Computed values

formula  symmetry  functional  result
Ag2BaS7U2  I4/mmm  r2SCAN+rVV10  Ag 4d orbital occupancy per atom 9.7; silver 4d band centre (filled states only, Fermi level at zero) -4.16 eV; Ba 5p orbital occupancy per atom 6.0; barium 5p band centre (filled states only, Fermi level at zero) -13.70 eV; U 6d orbital occupancy per atom 2.7; U 5f orbital occupancy per atom 2.9
Ga10La2Pt  I4/mmm  r2SCAN  Ga 4s orbital occupancy per atom 1.0; gallium 4s band centre (filled states only, Fermi level at zero) -6.97 eV; Ga 4p orbital occupancy per atom 2.1; gallium 4p band centre (filled states only, Fermi level at zero) -3.78 eV
AgBiS4Zr  Imma  r2SCAN  Ag 4d orbital occupancy per atom 9.8; normalized first moment of the occupied Ag 4d projected density of states about the VBM -3.08 eV; Bi 6s orbital occupancy per atom 2.0; normalized first moment of the occupied Bi 6s projected density of states about the VBM -10.03 eV; Bi 6p orbital occupancy per atom 2.1; Zr 4d orbital occupancy per atom 2.5
AgNiZr4  P4/mcc  r2SCAN  Zr 4d orbital occupancy per atom 3.1; zirconium 4d band centre (filled states only, Fermi level at zero) -1.43 eV; Ni 3d orbital occupancy per atom 8.8; nickel 3d band centre (filled states only, Fermi level at zero) -2.50 eV; Ag 4d orbital occupancy per atom 9.7; silver 4d band centre (filled states only, Fermi level at zero) -5.79 eV
CuAs4S3Cl  Pbcm  r2SCAN+rVV10  Cu 3d orbital occupancy per atom 9.7; normalized first moment of the occupied Cu 3d projected density of states about the VBM -1.24 eV; As 4s orbital occupancy per atom 1.8; normalized first moment of the occupied As 4s projected density of states about the VBM -10.23 eV; As 4p orbital occupancy per atom 3.0; S 3p orbital occupancy per atom 4.4
AgKNaP  P21/m  r2SCAN+rVV10  K 3p orbital occupancy per atom 6.0; normalized first moment of the occupied K 3p projected density of states about the VBM -14.43 eV; Ag 4d orbital occupancy per atom 9.8; normalized first moment of the occupied Ag 4d projected density of states about the VBM -4.35 eV; P 3p orbital occupancy per atom 4.5; normalized first moment of the occupied P 3p projected density of states about the VBM -1.32 eV
SrCo2Si  R-3m  r2SCAN  Co 3d orbital occupancy per atom 7.9; cobalt 3d band centre (filled states only, Fermi level at zero) -2.56 eV; Si 3p orbital occupancy per atom 3.6; silicon 3p band centre (filled states only, Fermi level at zero) -3.32 eV
Al3Dy2Ge4  Cmce  r2SCAN  Dy 5d orbital occupancy per atom 2.2; dysprosium 5d band centre (filled states only, Fermi level at zero) -3.39 eV; Al 3p orbital occupancy per atom 1.9; aluminum 3p band centre (filled states only, Fermi level at zero) -5.39 eV; Ge 4s orbital occupancy per atom 1.3; germanium 4s band centre (filled states only, Fermi level at zero) -8.94 eV
Gd2HfO5  Cmcm  r2SCAN  Gd 5d orbital occupancy per atom 1.2; normalized first moment of the occupied Gd 5d projected density of states about the VBM -2.26 eV; Gd 4f orbital occupancy per atom 7.1; normalized first moment of the occupied Gd 4f projected density of states about the VBM -1.87 eV; Hf 5d orbital occupancy per atom 1.7; normalized first moment of the occupied Hf 5d projected density of states about the VBM -2.70 eV
Ba2Ti2Fe2As4O  I4/mmm  r2SCAN  As 4s orbital occupancy per atom 1.7; arsenic 4s band centre (filled states only, Fermi level at zero) -11.10 eV; As 4p orbital occupancy per atom 4.3; arsenic 4p band centre (filled states only, Fermi level at zero) -3.02 eV; O 2p orbital occupancy per atom 4.9; oxygen 2p band centre (filled states only, Fermi level at zero) -6.49 eV
NpS4Sn2  Cmmm  r2SCAN+rVV10  S 3p orbital occupancy per atom 4.5; sulfur 3p band centre (filled states only, Fermi level at zero) -3.30 eV
Zr3GaAl3  C2/m  r2SCAN  Zr 4d orbital occupancy per atom 3.1; zirconium 4d band centre (filled states only, Fermi level at zero) -1.49 eV; Ga 4s orbital occupancy per atom 1.0; gallium 4s band centre (filled states only, Fermi level at zero) -7.27 eV; Ga 4p orbital occupancy per atom 2.4; gallium 4p band centre (filled states only, Fermi level at zero) -3.19 eV